Calculated properties

tetragonal (P42/nmc) HfO2 with La on 3.12% of the cation sites and P on 3.12% of the cation sites (stress-free, one quasi-random Hf30LaPO64 cell) was studied in r2SCAN+rVV10 (remark: the tetragonal cell is distorted, and is tetragonal only on average), where its average Bader charge of La equals 2.15 e, its average Bader charge of Hf equals 2.74 e, its average Bader charge of P equals 3.87 e and its average Bader charge of O equals -1.38 e.
Within r2SCAN-D4//ωB97X-D3(BJ), the gas-phase protolysis Ir(hfac)(CO)2 + HCl → IrCl(CO)2 + Hhfac (Hhfac: hexafluoroacetylacetone (enol), hfac: hexafluoroacetylacetonate) (remark: the same calculation in ωB97M-V missed its lab check on transition metals' reaction enthalpies) is found to have a heat of reaction ΔH at 298 K of 85.1 kJ mol⁻¹.
Within PBEsol ΔSCF on r2SCAN+rVV10 geometries, a C atom (bonded to 2 C and O) of intact adsorbed hexafluoroacetylacetone (enol) on aminated monoclinic HfO2(001), with 3.8 bridging NH2 and 3.8 bridging OH per nm² (coverage 0.95 per nm²) (remark: not checked against measurements; the surface is metastable, as it has a lower form; at best metastable, as a reacted form is lower; a bond of the surface opens) is found to have a change in carbon 1s binding energy from that of carbon bonded to O and 2 C in gaseous hexafluoroacetylacetone at heavy-atom distances of 1.31, 1.36 and 1.52 Å of -3.10 eV.
Within HISS, a Si dangling bond (backed by two Si and one Ge, a centre of the Pb family) with added F near the interface of SiO2 on Si0.5Ge0.5(001) strained to the silicon lattice (0.9 angstroms inside the Si0.5Ge0.5 from interface 1) (remark: one site in one model; one charge is only metastable; a lower structure may be missing; the passivant doesn't stay bonded at the defect; the defect moves or rebonds away from this site; its rebonding leaves an atom further out short of a bond; its depth differs with its charge; the same calculation in HSE06 missed its lab check) is found to have a (0/-2) charge transition level above the VBM of Si0.5Ge0.5 of 1.98 eV and a (-1/-2) charge transition level above the VBM of Si0.5Ge0.5 of 1.33 eV.
Within HSE06 on r2SCAN geometries, a Zn atom (bonded to 4 O; 3.39 Å from the defect) at an O vacancy (charge 0; the missing O was bonded to 1 In and 3 Zn; nearest metals Zn at 1.5 Å, Zn at 1.7 Å, Zn at 1.8 Å, In at 2.8 Å and In at 2.9 Å) in amorphous indium zinc oxide with an atomic In:Zn ratio of 1:2 (remark: such values missed their lab check; a learned potential made the glass) is found to have a ⁶⁷Zn quadrupole coupling constant (C_Q) of 16.7 MHz.
Within PBEsol ΔSCF on HSE06 geometries, an O atom (bonded to 3 Si at 1.79 to 1.80 Å; 4.9 Å from the defect's centre; 4.7 Å into the amorphous SiO2 from the interface) at an O vacancy (charge +2; 2.0 Å into the amorphous SiO2 from the interface) in a stack of monoclinic HfO2(001) on amorphous SiO2 (remark: atoms' shifts narrowly missed their lab check; one small model of the interface; atoms move off their sites) is found to have an O 1s BE shift vs. the same atom without the defect of 2.91 eV, an initial-state part of the defect-induced O 1s BE shift (same atom, with vs. without the defect) of 3.37 eV and a final-state (screening) contribution to the O 1s binding energy shift relative to the same atom in the defect-free structure of -0.46 eV.
Within HSE, an O vacancy with added Se near the interface of amorphous SiO2 on amorphous InGaZnO4 (0.8 Å into the amorphous InGaZnO4 from interface 1) (remark: one site in one model; the glass itself may hold the carrier; this method missed its lab check) is found to have a (+2/0) charge transition level above the a-InGaZnO4 VBM of 1.95 eV.
Within RPBE//r2SCAN+rVV10, the etch step *MoOCl + *Cl → MoOCl2(g) (the Mo is an adatom, and takes Cl from the terrace) on Mo(110) with 0.9 Cl per nm² on its terrace (1.12 nm² cell) (remark: not checked against measurements) is found to have an E_rxn to the adsorbed product (lowest-energy configuration found) of 0.50 eV.